We ran harmonic transition-state theory on rev-vdW-DF2 on the reaction Ru(dmpd)* → Ru(CH3C(CH2)CHC(CH2)CH2)* + H* on Ru(10-15) (dmpd: 2,4-dimethylpentadienyl) (remark: this method missed its lab check on barriers) and found that its log10 of the forward rate constant in s⁻¹ (200 °C) is 7.6, its log10 of the forward rate constant in s⁻¹ (300 °C) is 8.5, its log10 of the forward rate constant in s⁻¹ (400 °C) is 9.1 and its log10 of the backward rate constant in s⁻¹ (300 °C, per site at unit coverages) is 5.8.